Computed values

Formula	Symmetry	Case	Theory	Median energy of the optical transitions [eV]
YbI2	Pnnm	+3.6% shear strain between [001] and [100]	HSE06+BSE	6.027
PbTiGeO5	C2/c	-	PBEsol	5.798